The magnesium-sulfur pair (MgC–SC) in C (Fd-3m, #227) (charge +1, spin 1/2, about C3v symmetry, nucleus: C with 3 C at 1.47 to 1.59 Å and 1 Mg at 1.82 Å, with the most spin, mean of 3 alike) was studied in r2SCAN on HSE06 geometries, where its integrated spin magnetization in the atom's Voronoi volume equals 0.174 electrons. A Hf atom (bonded to 6 O at 1.98 to 2.36 Å; 3.7 Å into the amorphous HfO2 from the SiO2/HfO2 interface nearest the channel's lower face) in a stack of HfO2/SiO2 on strained Si0.5Ge0.5(001) with the in-plane lattice constant of Si was studied in r2SCAN ΔSCF on HSE06 geometries (remark: atoms' shifts narrowly missed their lab check; one small model of the interface; the alloy is an ordered stand-in; a final state kept from drawing electrons into an empty level; the frozen core made Hf's shifts 21% too large in test molecules), where its core-level shift (CLS) of Hf 4f from its mean binding energy at interior sites of the amorphous HfO2 equals -0.23 eV. A Mo atom (in Cl3HMoO2; bonded to 2 O and 3 Cl, and to O of the surface) of the adsorbed product of the step O-MoCl4* + H2O2 → O-MoCl3(OOH)* + HCl (earlier: MoCl5 binds at O-H and loses Cl as HCl) on α-cristobalite SiO2(101) with 4.9 Q³ silanols/nm² (surface coverage 0.61 nm⁻²) was studied in r2SCAN ΔSCF on r2SCAN+rVV10 geometries (remark: its lab check passed, but had no case like this; its calibration, in a metal, may not carry over; the product may have lower forms; about the mean of a spin-split line; functionals disagree widely; less sure for a transition metal in a compound), where its E_B(Mo 3d5/2) (adsorbate-free surface E_vac = 0, calibrated to one experimental line) equals 238.28 eV. Within r2SCAN+rVV10, the ligand transfer F* + Zn(C2H5)2 → C2H5* + ZnF(C2H5), which hands C2H5 to a top Al atom (originally bonded to 3 O and 3 F) on (0001) surface of fluorinated α-Al2O3, 15.3 F atoms/nm² (1.37 nm² supercell) is found to have a zero-point vibrational energy correction to the barrier from the adsorbed state of -0.05 eV, a ZPE correction to E_TS (referenced to separated reactants) of -0.04 eV, a ZPE correction to the adsorption energy before reaction of 0 eV and a change in zero-point energy from the separated reactants to the separated products of -0.01 eV. Indium-site palladium (PdIn) in ordered In0.125Al0.875N (Cm, #8) (ordered alloy) was studied in r2SCAN with HSE06 band edges (remark: less sure for a partly filled d or f shell; a charge may not be stable; an unsure finite-size correction; the host's gap may be too narrow), where its (2−/3−) thermodynamic transition level above the valence band edge equals 4.32 eV and its (2−/3−) thermodynamic transition level below the conduction band edge equals 0.21 eV. Within PW6B95-D3(BJ)//ωB97X-D3(BJ), the gas-phase ligand exchange HfI4 + SiCl4 → HfClI3 + SiCl3I (remark: not checked against measurements) is found to have a ΔH‡ (298 K, singlet path, vs. separated reactants) of 90.4 kJ mol⁻¹. Within HSE, the zirconium-vacancy pair (ZrHf–VO) in monoclinic HfO2 (charge +1, spin 1/2, on the O site with 3 Hf at a mean 2.08 Å, about C1 symmetry, nucleus: Hf with 6 O at 2.03 to 2.16 Å, 4.1 Å from the atom with the most spin) is found to have an integrated spin magnetization in the atom's Voronoi volume of 0.169 electrons, an atomic s spin population ρ_s (PAW sphere) of 0.003 electrons, a p-orbital spin population in the atom's PAW sphere of 0.005 electrons and a d-orbital spin population in the atom's PAW sphere of 0.052 electrons. Within GGA-PBEsol, cluster of 2 Re atoms on Ag(111) (non-reacted adsorption configuration) (remark: the same calculation in r2SCAN+rVV10 missed its lab check) is found to have a heaped or upright minus flat-lying energy difference of 1.18 eV.